Computed values

According to RPBE, the Ru monomer at an A step (square microfacet) on Ru(0001), with Sn at every third edge site (remark: the same calculation in r2SCAN+rVV10 missed its lab check on barriers; the adatom is metastable, as it's lower once it enters or rearranges the surface; functionals disagree on its spin; the added element's arrangement is assumed) has a Ehrlich-Schwoebel barrier by exchange (descent saddle less terrace saddle) of -0.006 eV.